Q: What does DD-RSH-CAM with spin-orbit coupling give for ScInAl2O6 (P2_1/m, #11)?
A: The calculated band gap is 6.73 eV.

Q: What does r²SCAN+U give for Cs2CrO4 (C2/m, #12)?
A: The calculated band gap is 3.46 eV.

Task: estimate the vdW-DF3-opt2 result for Li2(NH3)2AsH (C2, #5).
Answer: calculated band gap 1.71 eV

Task: estimate the PBEsol result for Ti6Ni17Ge4Si3 (I4mm, #107).
Answer: calculated band gap 0.00 eV

Task: estimate the r2SCAN result for GeSi9 (I-4).
Answer: calculated band gap 0.76 eV

Q: What does DD-r²SCANH with spin-orbit coupling give for Ca3CdSe4 (Pm-3m, #221)?
A: The calculated band gap is 0.79 eV.

Q: What does r²SCAN+rVV10 give for C15 PrOs2 (remark: 4f levels left out)?
A: The calculated band gap is 0.00 eV.

Task: estimate the HSE06 result for In3AlSeS5 (P3_1, #144).
Answer: calculated band gap 2.80 eV

Task: estimate the HSE06 result for GdZr6WO16 (I422, #97).
Answer: calculated band gap 2.26 eV

Task: estimate the HSE06 result for defect chalcopyrite HgAl2S4.
Answer: calculated band gap 3.14 eV

Q: What does r2SCAN give for Sc2TeS2 (Fdd2, #43)?
A: The calculated band gap is 0.82 eV.

Q: What does HSE06 give for Rb3Sc3PoSe5 (Cm)?
A: The calculated band gap is 2.07 eV.

Task: estimate the r2SCAN result for Ag16Cu7Rh(PO4)8 (P1).
Answer: calculated band gap 0.51 eV

Q: What does HSE06 give for Cd3TeSeS (P3m1, #156)?
A: The calculated band gap is 0.87 eV.

Q: What does HSE06 give for Mo4PoTe7 (P-3m1)?
A: The calculated band gap is 1.17 eV.

Q: What does r2SCAN give for Ti6Sn2O (P-3m1, #164)?
A: The calculated band gap is 0.00 eV.

Q: What does GW (G0W0@r²SCAN) give for Li3Mg2Be2Al3S10 (I-42d, #122)?
A: The calculated band gap is 5.36 eV.

Task: estimate the GW (G0W0@r²SCAN) result for LiSi6N4 (Cc) (start: r²SCAN).
Answer: calculated band gap 1.63 eV

Q: What does HSE06 give for Ca8As2S5 (I4/mmm, #139)?
A: The calculated band gap is 0.00 eV.

Task: estimate the r²SCAN+rVV10 result for SrZn3S4 (I-42m).
Answer: calculated band gap 1.63 eV

Task: estimate the HSE06 result for Cs7Zn12GaSe16 (P1, #1).
Answer: calculated band gap 3.26 eV

Task: estimate the r2SCAN result for La2Rh2Au (Cmmm, #65).
Answer: calculated band gap 0.00 eV

Task: estimate the G0W0 with spin-orbit coupling result for PbCl4 (C2/c, #15).
Answer: calculated band gap 4.01 eV

Q: What does HSE06 give for Mg2CdZn2S5 (Pm)?
A: The calculated band gap is 3.17 eV.